First-principles data

crystal, symmetry, case, functional, remark, result
cubic copper, "Fm3̄m, No. 225", "under uniaxial tension along [211], all other stress components relaxed", DFT-PBEsol, past the first instability in r2SCAN, true axial stress σ_t under 25% tensile strain 14.6 GPa
wolfram, "Im3̄m, No. 229", "ordered alloy with Ge substituting for 1 of 16 W atoms, neutral W₁₅Ge supercell, space group Pm-3m, uniaxial tension along [100], transverse stresses relaxed", DFT-PBEsol, -, true axial stress σ_t under 1% tensile strain 3.49 GPa; true axial stress σ_t under 2.5% tensile strain 8.27 GPa; true axial stress σ_t under 5% tensile strain 15.0 GPa; true axial stress σ_t under 7.5% tensile strain 19.9 GPa; true axial stress σ_t under 10% tensile strain 22.5 GPa; true axial stress σ_t under 12.5% tensile strain 23.7 GPa
PtAl2, Fm-3m, "fluorite-type structure, in uniaxial strain normal to (100), lateral lattice held", RPBE, past the first instability in r2SCAN, true axial stress σ_t under 27% tensile strain 23.5 GPa; true axial stress σ_t under 30% tensile strain 24.6 GPa; true axial stress σ_t under 33% tensile strain 25.4 GPa; true axial stress σ_t under 36% tensile strain 26.1 GPa; true axial stress σ_t under 39% tensile strain 26.5 GPa; true axial stress σ_t under 42% tensile strain 26.7 GPa